Simulation summary

PdAu3Sn6 (P21/c), (001) surface, 4.8 Å film; DFT-PBEsol; average nearest-neighbor distance 2.745 Å; slab thickness between the outermost nuclei 3.261 Å; minimum nearest-neighbour distance 2.717 Å
GaIn$_3$PSb$_3$ (010) surface (Cm), 6.6 Å thin film; DFT-r2SCAN; average nearest-neighbor distance 2.604 Å; slab thickness between the outermost nuclei 5.149 Å; minimum nearest-neighbour distance 2.318 Å
Nb2C (P-3m1), (10-10) surface, 13.5 Å film; DFT-PBEsol; average nearest-neighbor distance 2.151 Å; slab thickness between the outermost nuclei 12.07 Å; minimum nearest-neighbour distance 2.089 Å
Pt$_3$CuAl$_2$ intermetallic (P4/mmm), (110) slab, 4.0 Å thin film; DFT-r2SCAN; average nearest-neighbor distance 2.476 Å; slab thickness between the outermost nuclei 2.255 Å; minimum nearest-neighbour distance 2.364 Å